Simulation summary

[r2SCAN+rVV10] initially bare Ru(0001), after adsorbing 7.9 Cl per nm², 0.76 nm² cell (remark: from a provisional projection): avg. ICOHP (Ru–Ru back bonds, intact), before modification, surface Ru binding 1 added Cl = -1.57 eV, back-bond strength as mean ICOHP after modification, intact Ru–Ru bonds of surface Ru bonded to 1 added Cl = -1.51 eV
[r2SCAN+rVV10] RuAl (110) surface, bare before adsorption, with 16.0 × 10¹⁴ S atoms/cm² adsorbed, 1.00 nm² cell (remark: a rebuilt layer, which a real surface needn't reach; from a provisional projection; r2SCAN+rVV10's magnetism here may be an artefact): initial mean ICOHP of the Al–Ru back bonds that survive modification, for surface Al that ends up lifted and bonded to 3 added S = -2.08 eV, mean post-modification ICOHP of the unbroken back bonds to ruthenium for a lifted surface aluminum atom bonded to 3 of the added sulfur atoms = -1.96 eV